Simulation summary

r²SCAN predicts that Sc₆Si₂C [Fm3̄m] has a cell parameter a of 8.760 angstrom, a density of 3.339 g/cm^3, a mean nearest-neighbour distance of 2.379 angstrom and a separation of the closest pair of atoms of 2.173 angstrom.
PBEsol predicts that Cd substituting for Ag in Cr2AgSe4 [I41/amd] (1 in 4) has a cell parameter a of 7.466 angstrom, a c lattice constant of 10.54 angstrom, an average of the 4 shortest interatomic distances from the doping site of 2.576 angstrom and a change in cell volume per atom of 1.269 %.
r²SCAN predicts that a Sn_{Ga} center in GaZnIrTi [F4̄3m] (site fraction 1/8) has a cell parameter a of 6.158 angstrom, an average of the 8 shortest interatomic distances from the doping site of 2.751 angstrom and a change in cell volume per atom of 1.725 %.
r²SCAN gives an As_{Zn} center in ZnAg₂SiO₄ [Pc] (site fraction 1/4) a cell parameter a of 5.650 angstrom, a b of 5.346 angstrom, a c lattice constant of 9.389 angstrom, an average of the 4 shortest interatomic distances from the doping site of 2.087 angstrom and a change in cell volume per atom of 2.110 %.